Calculated properties

formula	space group	case	theory	result
orthorhombic Nb₅Ni	Cmmm	+2% strain along the [001] axis, no transverse cell relaxation	r2SCAN meta-GGA	average nearest-neighbor distance 2.740 angstrom; smallest first-neighbour distance of niobium 2.739 angstrom; maximum distance from Nb to its first-shell neighbors 3.365 angstrom
orthorhombic N₂NbTiZr₂	Amm2	keeping the HfZr₂TiN₂ lattice	r2SCAN meta-GGA	average nearest-neighbor distance 2.180 angstrom; mean distance d_avg of the 3 nearest atoms from the Nb site 2.225 angstrom